Within r²SCAN-D4//ωB97X-D3(BJ), gaseous Ru(acac)(CO)⁻ (triplet, anion of: (acetylacetonato)(carbonyl)ruthenium) (remark: the singlet is spin-contaminated, so the true gap may differ much; a ground state's spin is unsure) is found to have a singlet energy relative to the triplet (without ZPE) of 0.04 eV.
gaseous NFBr⁻ (triplet, in loosely held pieces, anion of: bromofluoronitrogen) was studied in ωB97M-V//ωB97X-D3(BJ), where its singlet energy relative to the triplet (without ZPE) equals 0.26 eV.
Within ωB97M-V//ωB97X-D3(BJ), gaseous Si(OH)⁻ (triplet, anion of: hydroxosilicon) (remark: the singlet is spin-contaminated, so the true gap is probably about twice this) is found to have a singlet energy relative to the triplet (without ZPE) of 0.20 eV.
Within PBE0-D3(BJ)//ωB97X-D3(BJ), gaseous TaHCl2 (name: dichlorohydridotantalum) (remark: the singlet is spin-contaminated, so the true gap is probably about twice this) is found to have a singlet energy relative to the triplet (without ZPE) of 0.25 eV.
gaseous ZrMe⁺ (triplet, cation of: methylzirconium) was studied in B2GP-PLYP-D3(BJ)//ωB97X-D3(BJ) (remark: the singlet is spin-contaminated, so the true gap is probably about twice this), where its singlet energy relative to the triplet (without ZPE) equals 0.21 eV.
gaseous Zr(OMe)⁺ (triplet, cation of: methoxozirconium) was studied in PBE0-D3(BJ)//ωB97X-D3(BJ) (remark: the singlet is spin-contaminated, so the true gap is probably about twice this), where its singlet energy relative to the triplet (without ZPE) equals 0.23 eV.
Within r²SCAN-D4//ωB97X-D3(BJ), gaseous TiH2 (name: titanium dihydride) (remark: the singlet is spin-contaminated, so the true gap is probably about twice this) is found to have a singlet energy relative to the triplet (without ZPE) of 0.44 eV.
Within ωB97M-V//ωB97X-D3(BJ), gaseous TiCl2(NEtMe)⁻ (triplet, anion of: dichloro(ethylmethylamido)titanium) (remark: the singlet is spin-contaminated, so the true gap may differ much) is found to have a singlet energy relative to the triplet (without ZPE) of 0.21 eV.
gaseous ZrF(NMe2) (name: (dimethylamido)fluorozirconium) was studied in B2GP-PLYP-D3(BJ)//ωB97X-D3(BJ) (remark: the singlet is spin-contaminated, so the true gap may differ much; a ground state's spin is unsure), where its singlet energy relative to the triplet (without ZPE) equals 0.04 eV.
gaseous FeCpCl(CO) (name: carbonylchloro(cyclopentadienyl)iron) was studied in r²SCAN-D4//ωB97X-D3(BJ) (remark: the singlet is spin-contaminated, so the true gap may differ much; a ground state's spin is unsure), where its singlet energy relative to the triplet (without ZPE) equals 0.08 eV.
Within r²SCAN-D4//ωB97X-D3(BJ), gaseous ScCp (name: (cyclopentadienyl)scandium) (remark: the singlet is spin-contaminated, so the true gap is probably about twice this) is found to have a singlet energy relative to the triplet (without ZPE) of 0.19 eV.
Within PBE0-D3(BJ)//ωB97X-D3(BJ), gaseous Mo(EtCp)2H⁺ (triplet, cation of: bis(ethylcyclopentadienyl)hydridomolybdenum) (remark: a ground state's spin is unsure) is found to have a singlet energy relative to the triplet (without ZPE) of 0.06 eV.
gaseous Fe(CO)3(SMe2) (name: tricarbonyl(dimethyl sulfide)iron) was studied in ωB97M-V//ωB97X-D3(BJ) (remark: a ground state's spin is unsure), where its singlet energy relative to the triplet (without ZPE) equals 0.40 eV.
Within B2GP-PLYP-D3(BJ)//ωB97X-D3(BJ), gaseous TiO (name: titanium monoxide) (remark: the singlet is spin-contaminated, so the true gap is probably about twice this) is found to have a singlet energy relative to the triplet (without ZPE) of 0.22 eV.
Within PBE0-D3(BJ)//ωB97X-D3(BJ), gaseous RuMeCl2⁺ (triplet, cation of: dichloro(methyl)ruthenium) (remark: the singlet is spin-contaminated, so the true gap is probably about twice this; a ground state's spin is unsure) is found to have a singlet energy relative to the triplet (without ZPE) of 0.30 eV.
Within B2GP-PLYP-D3(BJ)//ωB97X-D3(BJ), gaseous RhBr2⁺ (triplet, cation of: rhodium dibromide) (remark: the singlet is spin-contaminated, so the true gap is probably about twice this; a ground state's spin is unsure; spin-contaminated) is found to have a singlet energy relative to the triplet (without ZPE) of -0.17 eV.